Simulation summary

optB88-vdW run on Sn3Si5 (P-4m2), Ga substitutional on Sn (site 2 of 2), 1 in 12 finished: calculated largest eigenvalue gap in the neighborhood of the Fermi level = 0.300 eV, calculated highest occupied to lowest unoccupied eigenvalue gap = 0.000 eV
AM05 run on Mg5ZnGa2 (P63/mmc) finished: electronic DOS in a window of about ±0.4 eV centered on the Fermi energy = 0.288 states/eV per atom